First-principles data

[DFT (PBEsol)] Cs2GeBr4 in No. 139: energy of formation = -1.5 eV/atom
[vdW-DF3-opt1] Hf2WSe3Te3 in P3m1: volume = 25 Å³/atom
[r2SCAN meta-GGA] BaGaSiF in No. 129, same cell size and shape as BaAlSiF: mean distance to the nearest neighbour = 2.601 Å, mean distance from the Ga site to its 4 nearest neighbours = 2.574 Å
[vdW-DF-C09] Mg6MnO8 in Fm-3m, +1% uniaxial strain along [001], other dimensions held: net moment = 0.2 μB/atom
[r2SCAN meta-GGA] RbCoF3 in No. 164: net moment = 0.4 μB/atom
[r2SCAN meta-GGA] Tl3PoF in No. 221: shear modulus (Hill average) = 13.09 GPa, Young's modulus (Hill average) = 34.36 GPa, elastic constant C11 = 57.26 GPa, elastic constant C12 = 17.05 GPa, elastic constant C44 = 9.76 GPa, Poisson's ratio (Hill average) = 0.312
[EAM (force field)] FeCu2 in No. 11, +3% [100]/[010] shear strain (remark: not the ground state): energy relative to the unstrained cell = 2.152 meV/atom, shear stress = 1.935 GPa
[DFT (PBEsol)] CaSi2 in P4332, on the lattice of SrSi2: lowest optical phonon at the zone centre (negative if imaginary) = 50.96 cm⁻¹
[SevenNet-l3i5 (machine-learned potential)] Hf3Nb2Pt in No. 65: energy of formation = -0.3 eV/atom
[r2SCAN meta-GGA] InGa3AlSb5 in No. 8 (remark: doubtful: the gap is so narrow that the bands may be inverted): mean electron mass = 0.03 m_e
[r2SCAN meta-GGA] Co2NiAg3 in No. 156, +2% (0001) biaxial strain: density of states within about 0.2 eV of the Fermi level = 0.719 states/eV per atom, spin polarisation near the Fermi level = -60.74 %, largest spin moment on one atom = 2.030 μB
[r2SCAN meta-GGA] RbRuS2 in No. 15, P = 6 GPa: longest distance from Rb to its first shell of neighbours = 3.294 Å, change in volume = -15.60 %
[TASK] Hg5S4Te in No. 82: onset of strong absorption (10 per μm) = 1.858 eV, reflectance at 589 nm = 25.42 %, refractive index at 589 nm = 2.906, extinction coefficient at 589 nm = 0.575, refractive index at 193 nm = 2.024, extinction coefficient at 193 nm = 0.811
[MACE-MPA-0 (machine-learned potential)] CdB2O4 in No. 87: bulk modulus = 48 GPa
[vdW-DF-cx] Cs3TlF6 in No. 139 (remark: doubtful: it includes the strain energy of another functional's geometry): energy of formation = -2.7 eV/atom
[DFT-LDA] GaAl3P4 in No. 25, -0.75% (100) biaxial strain: theoretical smallest direct gap = 1.377 eV
[DFT (PBEsol)] BaMgCu2P2 in No. 164, +1.5% (10-10) biaxial strain: density of states within about 0.2 eV of the Fermi level = 0.119 states/eV per atom, energy relative to the unstrained cell = 3.332 meV/atom, mean in-plane stress, positive in tension = 1.963 GPa
[rev-vdW-DF2] HfPtO4 in No. 65, Cmmm symmetry prior to relaxation (remark: doubtful): mean electron mass = 0.40 m_e
[DFT (PBEsol)] NaCaSbCl6 in No. 149: mean electron mass = 1.13 m_e
[PET-OMAD-S (machine-learned potential)] In3Ga2AsSb4 in No. 160: elastic constant C44 = 19.49 GPa, Poisson's ratio (Hill average) = 0.287, Vickers hardness (empirical estimate) = 3.365 GPa, longitudinal speed of sound in a polycrystal = 3.640 km/s, transverse speed of sound in a polycrystal = 1.990 km/s, elastic Debye temperature = 210.6 K
[SevenNet-0 (machine-learned potential)] PdPt2Sb2 in R-3m: energy of formation = -0.4 eV/atom
[r²SCAN+rVV10] Ca3Fe2O4Cl2 in I4/mmm: volume = 14 Å³/atom
[DFT (PBEsol)] MoAs in Cmcm: volume = 15 Å³/atom
[r²SCAN+D3(BJ)] CFN in No. 59: mean electron mass = 0.71 m_e
[r2SCAN meta-GGA] Ga2Al4P5As in Cm, +3% biaxial strain in the (001) plane: mean electron mass = 0.39 m_e
[MACE-MPA-0 (machine-learned potential)] Zn2PbS3 in P-3m1: elastic constant C44 = 32.13 GPa, Poisson's ratio (Hill average) = 0.351, longitudinal speed of sound in a polycrystal = 4.089 km/s, transverse speed of sound in a polycrystal = 1.960 km/s, elastic Debye temperature = 243.1 K
[DFT (PBEsol)] BaAuGe3 in No. 107: volume = 22 Å³/atom
[r2SCAN meta-GGA] Ni2AuCuIn8 in No. 89, +2.25% [001]/[110] shear strain: mean distance to the nearest neighbour = 2.694 Å, shortest distance from Cu to its first shell of neighbours = 2.655 Å, longest distance from Cu to its first shell of neighbours = 2.964 Å
[HSE06 hybrid DFT] MoCu2Al in No. 123: volume = 13 Å³/atom
[DFT (PBEsol)] HfMo3C2N2 in No. 166: energy of formation = -0.4 eV/atom
[DFT (PBEsol)] WNiCu in No. 65: energy of formation = 0.2 eV/atom
[r²SCAN+rVV10] Sr2FeCuO4 in C2/m, at 4.5 GPa: net moment = 0.0 μB/atom